DFT results

| compound | space group | method | static refractive index n(0) | high-frequency dielectric constant ε_∞ | index of refraction at 589 nm | long-wavelength Δn | optical birefringence at 589 nm | V_d |
|---|---|---|---|---|---|---|---|---|
| C8H10N4O2 | P21/c, #14 | r2SCAN+rVV10 shifted to the HSE06 gap | 1.87 | 3.51 | 1.96 | 0.413 | 0.513 | 12 |
| C12H19BiCl2N2 | P-1, #2 | r2SCAN+rVV10 shifted to the HSE06 gap | 1.78 | 3.16 | 1.82 | 0.108 | 0.122 | 25 |